1. interstitial O near the interface of SiO2 on the polar faces of Al0.25Ga0.75N, 2.4 Å into the Al0.25Ga0.75N from interface 2, the N face, (000-1), of Al0.25Ga0.75N against SiO2, bonded to 2 Al + 2 Ga at charge +2, bonded to 2 Al + 1 Ga at charge -2: DFT-HSE06 (remark: one site in one model; a metastable level; includes a wider rearrangement of the stack; the defect moves or rebonds away from this site; its depth differs with its charge; this method missed its lab check) transition level above valence band of Al0.25Ga0.75N (+2/+1) 1.65 eV, transition level below conduction band of Al0.25Ga0.75N (+2/+1) 2.07 eV, transition level above valence band of amorphous SiO2 (+2/+1) 2.55 eV, transition level below conduction band of amorphous SiO2 (+2/+1) 4.92 eV, transition level above valence band of Al0.25Ga0.75N (+1/0) 1.45 eV, transition level below conduction band of Al0.25Ga0.75N (+1/0) 2.27 eV
2. N vacancy close to the Al0.25Ga0.75N(0001)/Al2O3 interface, in the Al0.25Ga0.75N, 4.0 Å away from interface 1 with Al2O3, gallium face (0001): TASK (remark: one site in one model; a metastable level in HSE06; the same calculation in HSE06 missed its lab check) transition level above valence band of Al0.25Ga0.75N (+3/+2) 0.07 eV